Computed values

We ran r2SCAN+rVV10 on the etch step (*Si)SiH3 + HF(g) + H2O(g) → *SiH + H2O(g) + SiH3F(g) (HF breaking the last Si-Si back bond, with H2O as the proton's relay) on (111) surface of silicon with every outermost atom terminated by a single hydrogen atom (1.15 nm² cell) (remark: its k-points omit Γ, so the gap may be too wide) and found that its highest occupied level of the slab (before the step, relative to vacuum) is -5.05 eV, its lowest unoccupied level of the slab (before the step, relative to vacuum) is -3.62 eV and its highest occupied level of the slab (after the step, with any gaseous product gone, relative to vacuum) is -5.05 eV. When an O atom (neighbours Zn at 1.94 Å (which has 3 O), Zn at 1.96 Å (4 O), Zn at 2.11 Å (4 O), Zn at 2.26 Å (4 O); 2.72 Å from the defect) at an O vacancy (charge 0; the missing O was bonded to 1 In, 1 Ga and 2 Zn; nearest metals Ga at 1.7 Å, Zn at 1.7 Å, In at 1.8 Å, Zn at 2.3 Å and In at 3.4 Å) in amorphous InGaZnO_x (In/Ga/Zn molar ratio 1/1/2) (1 eV broadening, energy scale calibrated to ZnO's measured peak) is calculated with r2SCAN with a full core hole (remark: such values missed their lab check; a learned potential made the glass), the onset of the O K-edge absorption (where the cross-section reaches 0.25 Mb) is 531.89 eV, the centroid of the O K-edge absorption (over 528 to 548 eV) is 538.24 eV, the peak energy of the O K-edge absorption (1st of 2 peaks) is 533.3 eV and the peak energy of the O K-edge absorption (2nd of 2 peaks) is 541.9 eV. We ran r2SCAN+rVV10//rev-vdW-DF2 on Ru(acac)2(CO)2 adsorbed on Ru(0001) (acac: acetylacetonate) (remark: the same calculation in rev-vdW-DF2 missed its lab check) and found that its adsorption energy (negative if bound) is -3.70 eV and its formation energy (against Ru(s), CH4(g), H2O(g) and H2(g)) is 12.50 eV. When the reaction O-H* + Hf(MeCp)2Me2 → O-Hf(MeCp)2Me* + CH4 (Hf(MeCp)2Me2 = dimethylbis(methylcyclopentadienyl)hafnium) at a full inhibitor layer of acetic acid (bound by AcOH + OH* → C2H3O2* + H2O; 3.4 per nm²) on amorphous SiO2 with 4.1 OH per nm² (1.45 nm² cell) is calculated with rev-vdW-DF2//r2SCAN+rVV10 (remark: not checked against measurements; one patch of a glass that a learned potential made; the slab has a lower form), the transition-state energy (relative to the separated reactants) is 0.82 eV, the activation barrier (from the adsorbed state) is 1.61 eV, the shift of the transition-state energy by the inhibitor (inhibited less uninhibited surface, each at its best site) is 1.27 eV and the reaction energy (from the separated reactants to the separated products) is -0.87 eV. We ran PBEsol (partly with r2SCAN force constants) + T-matrix and Boltzmann transport on the Fe interstitial (Fe_i) in wurtzite AlN (space group P6_3mc) (charge +1, 3 unpaired electrons, no free-carrier scattering, averaged over directions) (remark: the same calculation in r2SCAN missed its lab check on dopants that give free carriers; the defect's scattering is probably a little low; leaves out scattering by the defect's spin or reorientation) and found that its threshold defect concentration (lowering the lattice thermal conductivity at 300 K by 10%) is 4.4e+18 cm⁻³ and its threshold defect concentration (lowering the lattice thermal conductivity at 300 K by 50%) is 6.3e+19 cm⁻³. When a full inhibitor layer of diethyl sulfide (bound by Et2S → C2H5S* + C2H5*) on bare tungsten(110) (1.48 nm² cell, 2.7 molecules per nm²) is calculated with r2SCAN+rVV10, the diameter of the widest opening once the most weakly held molecule is removed is 3.6 Å, the fraction of the surface covered by the molecules' van der Waals spheres is 0.91, the diameter of the widest opening is 0.9 Å and the mean height of the molecules' top atoms above the surface is 5.3 Å. We ran ωB97M-V//ωB97X-D3(BJ) on the gas-phase dissociation SnH3(OSiMe3) → SnH2(OSiMe3) + H (remark: not checked against measurements) and found that its bond dissociation energy at 0 K is 3.15 eV. We ran r2SCAN+rVV10 on a freestanding Hf0.5Zr0.5O2 membrane with (110) faces and 4 cation layers, derived from the tetragonal P42/nmc polymorph (indexed on a 3.6 × 3.6 × 5.2 Å cell, Hf and Zr in alternate planes, bare, held to its symmetry) (remark: not checked against measurements) and found that its energy of the crystal that it was cut from relative to the bulk monoclinic (P21/c) phase is 94.9 meV per cation. When the gas-phase reaction Ir(allyl)(chd) + NH3 → Ir(NH2)(chd) + propene (chd: 1,3-cyclohexadiene) is calculated with r2SCAN-D4//PBE0-D3(BJ) (remark: not checked against measurements), the reaction enthalpy at 298 K is 42.0 kJ/mol. We ran HSE06 on r2SCAN geometries on a Zn atom (bonded to 4 O; 2.45 Å from the defect) at interstitial H (charge +1; as a hydroxyl; nearest metals Zn at 2.4 Å, Zn at 2.4 Å, Zn at 2.6 Å, Zn at 2.8 Å and Zn at 2.8 Å) in amorphous Ga-Zn oxide (Ga:Zn = 1:5) (remark: such values missed their lab check; a learned potential made the glass; includes a lasting rearrangement of the glass) and found that its quadrupole coupling C_Q of ⁶⁷Zn is -19.2 MHz. We ran harmonic transition-state theory on RPBE//rev-vdW-DF2 on the conversion of hexafluoroacetylacetonate and CH3CH2OH to hexafluoroacetylacetone (enol) and CH3CH2O on iridium (111) (all species adsorbed) (Hhfac: hexafluoroacetylacetone (enol), hfac: hexafluoroacetylacetonate) and found that its log10 of the backward rate constant in s⁻¹ (300 °C, per site at unit coverages) is 13.1. We ran transition-state theory on rev-vdW-DF2//r2SCAN+rVV10 on bis(ethylbenzene)molybdenum adsorbed on a full inhibitor layer of acetylacetone (enol) (bound by Hacac + NH2* → C5H7O2* + NH3; 3.4 per nm²) on amorphous Si3N4 with 4.3 NH2 and 4.3 NH per nm² (1.16 nm² cell, gas at 10 Pa) (remark: not checked against measurements; one patch of a glass that a learned potential made; the slab has a lower form; with estimated vibrations) and found that its log10 of the equilibrium fractional coverage by the intact molecule, ignoring reactions (250 °C) is -8.3. When the reaction MoH2(EtCp)2* + H* → MoH2(EtCp)* + EtCpH* on Mo(110) (EtCpH: 1-ethylcyclopentadiene) is calculated with RPBE//rev-vdW-DF2 (remark: this method puts whole depositions too far uphill), the reaction energy (each species adsorbed separately) is 0.12 eV. We ran HSE06 hybrid DFT on an O vacancy holding one H in amorphous InGaZnO4 of low density (5.53 g/cm³) (mean over 3 sites with 3 In + 1 Ga around the site) (remark: a learned potential made the glass; not checked against measurements) and found that its reaction energy per H of filling the vacancy from H2 gas (negative if favourable) (charge 0 when empty and +1 when filled, Fermi level at the conduction band minimum) is 0.17 eV and its reaction energy per H of filling the vacancy from H2 gas (negative if favourable) (charge +2 when empty and +1 when filled, Fermi level at the conduction band minimum) is -0.43 eV. We ran r2SCAN meta-GGA on the Σ9(11 11 -1)/(-1-11)[1-10] asymmetric tilt GB in fcc Al (remark: this method missed its lab check) and found that its grain boundary energy is 0.613 J/m² and its excess volume per area is 0.43 Å. When an O atom (bonded to 3 Ga; 3.31 Å from the defect) at an O vacancy holding one H (charge +1; as H on metal; the missing O was bonded to 3 Ga; nearest metals Ga at 1.8 Å, Ga at 1.9 Å, Ga at 2.4 Å, Ga at 3.3 Å and Ga at 3.6 Å) in amorphous Ga2O3 is calculated with r2SCAN meta-GGA (remark: not checked against measurements; a learned potential made the glass; without the cell's charged background, about 0.2 eV higher per unit of positive charge; with the core hole its sign may differ), the initial-state O 1s binding-energy shift (relative to its element's mean in the defect-free film) is -0.19 eV and the initial-state O 1s binding-energy shift (relative to the same atom without the defect) is 0.00 eV. When MoNF4 adsorbed on Mo/N-terminated β-Mo2N(001) is calculated with rev-vdW-DF2, the net Bader charge on the adsorbate is -1.66 e, the work function change on adsorption (one adsorbate per 1.08 nm²) is 1.38 eV and the highest harmonic wavenumber of the adsorbate is 878 cm-1. We ran r2SCAN meta-GGA on N in place of O in the a-HfO2 stack between Ti3AlC(001) electrodes (8.8 Å from the electrode's outer plane at interface 1, in the amorphous HfO2, at a site bonded to 3 Hf, 7.2×10¹³ per cm²) (remark: one site in one model; the oxide holds a little charge at the Fermi level) and found that its charge state at the electrode's Fermi level is -1 e. We ran HSE06 hybrid DFT on wurtzite-type AlN with magnesium substituted on 8.33% and hafnium on 8.33% of the cation sites (stress-free, one quasi-random Al40Mg4Hf4N48 cell, single domain) (remark: the same calculation in r2SCAN+rVV10 missed its lab check) and found that its piezoelectric constant d33 is 9.1 pm/V, its piezoelectric constant d31 is -3.5 pm/V, its piezoelectric constant d15 is -2.8 pm/V and its piezoelectric constant d33,f of a clamped film (along c) is 6.40 pm/V. When a single interstitial Fe atom in a-SiO2 (charge -1, mean over cells' lowest sites) is calculated with r2SCAN meta-GGA (remark: this method missed its lab check; a learned potential made the glass), the distance from Fe to its nearest atom is 1.87 Å. When the reaction MoO2Cl* + H2 → MoHO2* + HCl on hydroxylated monoclinic ZrO2(-111), with 4.5 bridging OH per nm², carrying the product of O-H* + MoO2Cl2 → O-MoO2Cl* + HCl (1.33 nm² cell) is calculated with r2SCAN+rVV10 (remark: not checked against measurements; the precursor's own reaction is doubtful), the activation barrier (from the adsorbed state) is 1.76 eV, the transition-state energy (relative to the separated reactants) is 1.56 eV, the reaction energy (from the separated reactants to the adsorbed products) is 1.42 eV, the reaction energy (from the separated reactants to the separated products) is 1.67 eV and the desorption energy of the gaseous product is 0.25 eV. We ran HSE06 (relaxed in HSE06) on interstitial Cl in amorphous In-Ga-Zn oxide (In:Ga:Zn = 2:1:1) (at a site where it rests at charge -1 as a chloride ion, with Cl bonded to Zn at 2.33 Å, Zn at 2.60 Å, Fermi level at the conduction band minimum, against ½Cl2) (remark: a learned potential made the glass; not checked against measurements; one site in one model) and found that its formation energy (charge -1) is -1.18 eV. When the reaction OH* + H2 → H* + H2O on amorphous MoO3 with 4.1 OH per nm² (a model of molybdenum's native oxide) (1.46 nm² cell, gas at 10 Pa) is calculated with transition-state theory on r2SCAN+rVV10 (remark: this method missed its lab check on barriers; a higher saddle may lie on the way; a lower path may exist; one patch of a glass that a learned potential made; other bonds change too), the log10 of the net rate per site in s⁻¹, ignoring competing reactions (150 °C) is -17.2, the log10 of the net rate per site in s⁻¹, ignoring competing reactions (250 °C) is -12.6, the log10 of the net rate per site in s⁻¹, ignoring competing reactions (350 °C) is -9.6 and the log10 of the net rate per site in s⁻¹, ignoring competing reactions (450 °C) is -7.4. When a Ga atom (bonded to 4 O; 3.61 Å from the defect) at an O vacancy (charge 0; the missing O was bonded to 1 In and 2 Ga; nearest metals In at 1.7 Å, Ga at 1.8 Å, Ga at 2.5 Å, Ga at 3.3 Å and In at 3.4 Å) in amorphous indium-gallium oxide (2:1 In:Ga) is calculated with r2SCAN meta-GGA (remark: not checked against measurements; a learned potential made the glass; includes a lasting rearrangement of the glass; with the core hole its sign may differ), the initial-state Ga 1s binding-energy shift (relative to its element's mean in the defect-free film) is 0.66 eV and the initial-state Ga 1s binding-energy shift (relative to the same atom without the defect) is 0.17 eV. We ran PBE0-D3(BJ)//ωB97X-D3(BJ) on the gas-phase dissociative electron attachment e⁻ + AlMe2(SiH3) → AlMe(SiH3) + CH3⁻ (remark: not checked against measurements) and found that its thermochemical threshold energy at 0 K is 3.37 eV. When Ta-substituted SnO2 (P42/mnm, Sn-site dopant fraction x = 4.17%, N_Ta = 1.1×10²¹ cm⁻³) (periodic array of neutral dopants, at the undoped r2SCAN lattice, no spin-orbit coupling) is calculated with r2SCAN meta-GGA (remark: not checked against measurements), the number of free electrons per dopant is 1. When thermal ALD of MoSi2 on Si-terminated tetragonal MoSi2(112) from MoF6, then SiHCl3, then H2 (doses: 10 Pa for 2 s then 100 Pa for 10 s then 100 Pa for 10 s, with 5 s purges) is calculated with a mean-field microkinetic model on rev-vdW-DF2 (worse than guessing on published processes) (remark: this model missed its lab check; saturation is unsure, as dense layers rebuild the surface; no growth of MoSi2; that may be false, as this functional puts deposition too far uphill; not yet steady), the net Mo growth per cycle (100 °C) is 0.00 atoms/nm², the net Si growth per cycle (100 °C) is -0.030 atoms/nm², the net Mo growth per cycle (200 °C) is -0.027 atoms/nm², the net Si growth per cycle (200 °C) is -0.011 atoms/nm², the net Mo growth per cycle (300 °C) is 0.00 atoms/nm² and the net Si growth per cycle (300 °C) is -0.010 atoms/nm². When the reaction C3H7Cl2Si* → C3H7* + Cl2Si* at a full inhibitor layer of trichloro(propyl)silane (bound by Si(nPr)Cl3 → SiC3H7Cl2* + Cl*; 2.0 per nm²) on bare copper(111) (1.48 nm² cell) is calculated with transition-state theory on r2SCAN+rVV10 (remark: this method missed its lab check on layers' densities and losses; an unconfirmed saddle; with estimated vibrations), the Arrhenius activation energy of the forward reaction (250 °C) is 1.59 eV, the log10 of the prefactor of the forward reaction in s⁻¹ (250 °C) is 13.5, the log10 of the rate constant of the forward reaction in s⁻¹ (250 °C) is -1.9 and the log10 of the forward rate per site in s⁻¹, ignoring the reverse reaction (250 °C) is -1.9. When an N atom (in C5H9N2, which has no bond to the surface; bonded to 3 C; one of 2 alike) of reacted 1,3-dimethylimidazol-2-ylidene (turned into C5H9N2 (with H from the slab, with no bond to the surface)) on TiN(111), with a full layer of O in the places of the next N, and H on one O in three (coverage 1.08 per nm²) is calculated with RPBE ΔSCF on r2SCAN+rVV10 geometries (remark: not checked against measurements; an idealized termination; other products may be lower; the hole is probably overscreened in this small cell; a charge-transfer final state, so the main line may lie higher), the core-level N 1s binding-energy shift (relative to N bonded to 3 C in gaseous IMe, after adding the adsorbate-free surface's work function) is -0.57 eV. When the reaction Hf-O + H2O → Hf-OH + H-O of one molecule with one Hf-O bond in amorphous HfO2 (at one 2.48 Å bond picked as typical, with the attacked Hf bonded to 7 O, and the leaving O to 3 Hf at angles of 96° and 138° to the bond) is calculated with PBE0-D3(BJ) on r2SCAN+rVV10 geometries (remark: barely checked against measurements; a learned potential made the glass; other bonds change too; probably about 0.2 eV too low, to judge by coupled cluster on molecules; the search is unsure in glasses with a metal; includes a lasting rearrangement of the glass), the transition-state energy (relative to the free gas and the empty glass) is 2.77 eV. We ran TASK on interstitial C near the interface of SiO2 on the polar faces of 4H-SiC (0.7 Å into the 4H-SiC from interface 2, the C face, (000-1), of 4H-SiC against SiO2, bonded to 1 C + 3 Si at charge +2, bonded to 1 C + 1 H + 2 Si at charge -2) (remark: one site in one model; one charge is only metastable; the defect moves or rebonds away from this site; its depth differs with its charge; the same calculation in HSE06 missed its lab check) and found that its transition level above valence band of 4H-SiC (-1/-2) is 3.37 eV. We ran harmonic transition-state theory on rev-vdW-DF2 on dissociation of adsorbed SiI2OCH3 into SiIOCH3* and I* on Si-terminated NbSi2(10-12) (remark: this method missed its lab check on barriers; the surface itself rearranges) and found that its log10 of the backward rate constant in s⁻¹ (300 °C, per site at unit coverages) is 8.3.